Calculated properties

Within PET-OMat-S (machine-learned potential), the (1 0 0) facet of Li2SrAsH (No. 63) (8.4 Å thick film) is found to have a specific surface energy of 0.59 J m-2.